When the (110) surface of Mo2Cr (I4/mmm) (4.3 Å film) is calculated with GGA-PBE (remark: doubtful), the surface formation energy is 2.67 J/m2.